{"compound": "monoclinic HfSnS3", "space_group": "P21/c", "method": "r2SCAN", "modulus of rigidity [GPa]": 28, "Young's modulus E [GPa]": 67}
{"compound": "orthorhombic Sr7Ru3O13", "space_group": "Pbam", "method": "r2SCAN", "modulus of rigidity [GPa]": 64, "Young's modulus E [GPa]": 167}
{"compound": "orthorhombic ordered AuIn0.5Ga0.5Te2", "space_group": "Pccm", "system": "(1 2 0) slab", "method": "r2SCAN", "surface energy [J/m²]": 0.26}
{"compound": "trigonal Ni2Al2Ge2O9", "space_group": "P-3c1", "system": "temperature: 300", "method": "Boltzmann equation in r2SCAN+U", "remark": "without scattering by spins", "directionally averaged κL at room temperature (BTE, r2SCAN+U) [W m-1 K-1]": 16.28, "lattice thermal conductivity along the least conductive direction at room temperature (r2SCAN+U) [W m-1 K-1]": 14.9, "r2SCAN+U Boltzmann-transport phonon thermal conductivity anisotropy factor (highest/lowest direction) at room temperature": 1.29}
{"compound": "trigonal ordered Ga0.5Al0.5F3", "space_group": "P312", "system": "temperature: 300", "method": "Boltzmann equation in the hybrid HSE06", "Tr(κph)/3 at room temperature at the HSE06 level [W m-1 K-1]": 14.3, "HSE06 Boltzmann-transport lattice thermal conductivity κl along the poorest-conducting direction at room temperature [W m-1 K-1]": 12.16, "ratio of maximum to minimum directional lattice thermal conductivity at room temperature from the Boltzmann transport equation with HSE06": 1.52, "mean frequency-normalised phonon linewidth at room temperature from HSE06 Boltzmann transport [%]": 1.28, "relative coherence contribution to the lattice thermal conductivity at room temperature (BTE, HSE06) [%]": 2.10}
{"compound": "orthorhombic ordered Ga0.5Al0.5I2", "space_group": "Pna21", "method": "r2SCAN", "ρ [g/cm3]": 3.82, "decomposition energy ΔEd (compound minus competing phases) [meV/atom]": -3, "cohesive energy [eV atom⁻¹]": 2.56}
{"compound": "hexagonal ordered W0.5Mo0.5SeS", "space_group": "P-6m2", "system": "temperature: 300", "method": "Boltzmann equation in PET-OMAD, on a structure that the potential relaxed and DFT didn't", "average κL at room temperature (MLIP, BTE) [W m-1 K-1]": 72.40, "orientation-averaged phonon thermal conductivity at room temperature excluding phonon-isotope scattering (BTE with MLIP force constants) [W m-1 K-1]": 86.46, "mode-averaged relative phonon linewidth ⟨Γ/ω⟩ (MLFF + BTE, 300 K) [%]": 0.30, "wave-like tunneling fraction of κL at room temperature from the Boltzmann transport equation with a machine learning potential [%]": 0.00, "four-phonon scattering fraction for heat-carrying phonons at room temperature (BTE, MLIP) [%]": 4.0, "phonon mean-free-path at a normalised accumulated thermal conductivity of 0.5 at room temperature (Peierls–Boltzmann equation, ML interatomic potential) [nm]": 244.5}
{"compound": "monoclinic Cu2CdGeSe3S", "space_group": "Cm", "method": "HSE06", "calculated smallest direct band-gap energy Eg,dir [eV]": 1.02}